crystal & symmetry & system & functional & result \\
\hline
Pd2As & Fm-3m & - & r2SCAN & share of sunlight that a flat surface absorbs 35 %; plasmonic quality −ε1/ε2 at 532 nm 0.23; reflectance at 532 nm 41 %; transmittance of daylight through a film 10 nm thick 52 %; contrast of the reflectance between polarisations at 532 nm 0 points \\
La$_{4}$Si$_{3}$ & I$\bar{4}$3d, no. 220 & wavelength: 1064, thickness: 10 & r2SCAN & share of sunlight that a flat surface absorbs 51 %; transmittance of daylight through a film 10 nm thick 28 %; width of the hyperbolic range of photon energy 0.00 eV; contrast of the reflectance between polarisations at 1064 nm 0 points \\
LiGe & I41/amd & - & r2SCAN & share of sunlight that a flat surface absorbs 37 %; plasmonic quality −ε1/ε2 at 633 nm 0.00; reflectance at 633 nm 57 %; transmittance of daylight through a film 10 nm thick 23 %; contrast of the reflectance between polarisations at 633 nm 32 points; ratio of the second-greatest to the greatest of the three principal plasma energies 0.62 \\
BiSbTe & P4/nmm, no. 129 & - & r2SCAN+rVV10 & share of sunlight that a flat surface absorbs 34 %; plasmonic quality −ε1/ε2 at 250 nm 1.10; ratio of the second-greatest to the greatest of the three principal plasma energies 1 \\
BaTl$_{6}$ & R$\bar{3}$m, no. 166 & - & r2SCAN & share of sunlight that a flat surface absorbs 23 %; plasmonic quality −ε1/ε2 at 633 nm 1.30; reflectance at 633 nm 76 %; transmittance of daylight through a film 10 nm thick 31 %; contrast of the reflectance between polarisations at 633 nm 5 points \\
YCuSi$_{2}$ & Cmcm, no. 63 & - & r2SCAN & share of sunlight that a flat surface absorbs 40 %; plasmonic quality −ε1/ε2 at 633 nm 0.00; reflectance at 633 nm 57 % \\
Zr4C2NH & R-3m & - & r2SCAN+rVV10 & share of sunlight that a flat surface absorbs 50 %; plasmonic quality −ε1/ε2 at 1550 nm 0.08; reflectance at 1550 nm 61 %; contrast of the reflectance between polarisations at 1550 nm 4 points \\
Ni$_{2}$AlSi$_{3}$ & Pn$\bar{3}$m, no. 224 & - & r2SCAN & share of sunlight that a flat surface absorbs 46 %; plasmonic quality −ε1/ε2 at 633 nm 0.00; reflectance at 633 nm 39 %; transmittance of daylight through a film 10 nm thick 30 %; contrast of the reflectance between polarisations at 633 nm 0 points; mean ε2 of the transitions between bands from 800 to 2500 nm 10.9 \\
ThSiS & I4/mmm, no. 139 & - & r2SCAN & share of sunlight that a flat surface absorbs 53 %; transmittance of daylight through a film 200 nm thick 0.0 %; ratio of the second-greatest to the greatest of the three principal plasma energies 1 \\
Ba$_{2}$PdGe$_{3}$ & P6/mmm, no. 191 & - & r2SCAN & share of sunlight that a flat surface absorbs 57 %; plasmonic quality −ε1/ε2 at 633 nm 0.00; reflectance at 633 nm 40 %; transmittance of daylight through a film 10 nm thick 40 %; contrast of the reflectance between polarisations at 633 nm 19 points; mean ε2 of the transitions between bands from 800 to 2500 nm 19.8 \\
Ca$_{2}$MgTl$_{3}$ & P4/mmm, no. 123 & - & r2SCAN & share of sunlight that a flat surface absorbs 23 %; plasmonic quality −ε1/ε2 at 300 nm 0.84; reflectance at 300 nm 58 %; transmittance of daylight through a film 10 nm thick 47 % \\
Pd$_{3}$Si & R$\bar{3}$c, no. 167 & - & r2SCAN & share of sunlight that a flat surface absorbs 38 %; plasmonic quality −ε1/ε2 at 633 nm 0.29; reflectance at 633 nm 63 %; transmittance of daylight through a film 10 nm thick 23 %; contrast of the reflectance between polarisations at 633 nm 4 points; mean ε2 of the transitions between bands from 800 to 2500 nm 56.4 \\
LiMg$_{3}$Ge & P4/nmm, no. 129 & - & r2SCAN & share of sunlight that a flat surface absorbs 44 %; plasmonic quality −ε1/ε2 at 250 nm 1.70; reflectance at 250 nm 70 %; transmittance of daylight through a film 10 nm thick 16 % \\
BaZnSb$_{2}$ & I4/mmm, no. 139 & - & r2SCAN & share of sunlight that a flat surface absorbs 54 %; plasmonic quality −ε1/ε2 at 633 nm 0.00; reflectance at 633 nm 27 %; transmittance of daylight through a film 10 nm thick 51 %; contrast of the reflectance between polarisations at 633 nm 13 points \\
RbPt2B2 & I4/mmm & - & r2SCAN & share of sunlight that a flat surface absorbs 50 %; plasmonic quality −ε1/ε2 at 633 nm 0.54; reflectance at 633 nm 49 %; transmittance of daylight through a film 10 nm thick 66 %; contrast of the reflectance between polarisations at 633 nm 45 points \\
Mg5Ga2Sn & P4/mmm & - & r2SCAN & share of sunlight that a flat surface absorbs 21 %; plasmonic quality −ε1/ε2 at 633 nm 0.85; reflectance at 633 nm 75 %; transmittance of daylight through a film 10 nm thick 16 %; contrast of the reflectance between polarisations at 633 nm 2 points; mean ε2 of the transitions between bands from 800 to 2500 nm 38.8 \\
BaCd$_{2}$Sn$_{2}$ & I4/mmm, no. 139 & - & r2SCAN & share of sunlight that a flat surface absorbs 37 %; plasmonic quality −ε1/ε2 at 532 nm 0.17; reflectance at 532 nm 55 %; transmittance of daylight through a film 10 nm thick 26 %; contrast of the reflectance between polarisations at 532 nm 5 points \\
PdAsSe & P2$_{1}$3, no. 198 & - & r2SCAN+rVV10 & share of sunlight that a flat surface absorbs 48 %; plasmonic quality −ε1/ε2 at 633 nm 0.00; reflectance at 633 nm 47 %; transmittance of daylight through a film 10 nm thick 30 %; contrast of the reflectance between polarisations at 633 nm 0 points; mean ε2 of the transitions between bands from 800 to 2500 nm 28.0 \\
Li$_{2}$MgIn$_{3}$ & Pmma, no. 51 & - & r2SCAN & share of sunlight that a flat surface absorbs 22 %; plasmonic quality −ε1/ε2 at 250 nm 2.28; reflectance at 250 nm 76 %; transmittance of daylight through a film 10 nm thick 16 %; contrast of the reflectance between polarisations at 250 nm 5 points \\
BaPtSi & P63/mmc & - & r2SCAN & share of sunlight that a flat surface absorbs 42 %; plasmonic quality −ε1/ε2 at 633 nm 0.50; reflectance at 633 nm 57 %; transmittance of daylight through a film 10 nm thick 42 % \\
Th3Ru & I-42m & - & r2SCAN & share of sunlight that a flat surface absorbs 27 %; plasmonic quality −ε1/ε2 at 633 nm 0.54; reflectance at 633 nm 72 %; transmittance of daylight through a film 10 nm thick 13 %; contrast of the reflectance between polarisations at 633 nm 2 points; ratio of the second-greatest to the greatest of the three principal plasma energies 0.69 \\
ScNi2Si3 & I4/mmm & - & r2SCAN & share of sunlight that a flat surface absorbs 46 %; plasmonic quality −ε1/ε2 at 633 nm 0.00; reflectance at 633 nm 51 %; transmittance of daylight through a film 10 nm thick 28 %; contrast of the reflectance between polarisations at 633 nm 12 points; mean ε2 of the transitions between bands from 800 to 2500 nm 28.5 \\
Pt3C2O2 & P-31m & - & r2SCAN+rVV10 & share of sunlight that a flat surface absorbs 48 %; plasmonic quality −ε1/ε2 at 1064 nm 1.59; reflectance at 1064 nm 69 %; transmittance of daylight through a film 10 nm thick 53 %; contrast of the reflectance between polarisations at 1064 nm 53 points; ratio of the second-greatest to the greatest of the three principal plasma energies 1 \\
CrB-type VB & - & - & r2SCAN & share of sunlight that a flat surface absorbs 43 %; plasmonic quality −ε1/ε2 at 450 nm 0.00; reflectance at 450 nm 47 %; contrast of the reflectance between polarisations at 450 nm 6 points \\